{"compound": "Pb₂TiRuO₆", "space_group": "Pmm2, No. 25", "system": "fixed Ba₂TiRuO₆ cell", "method": "GGA-PBE", "density of states within about 0.2 eV of the Fermi energy [states/eV per atom]": 0.359}